Simulation summary

ZrPdP (Pnma)
functional: DFT-r2SCAN
calculated bandgap: 0.0 eV

monoclinic K$_2$W$_4$O$_{13}$ (dipotassium tetratungstate) (C2, monoclinic)
functional: DFT-HSE06
calculated bandgap: 3.4 eV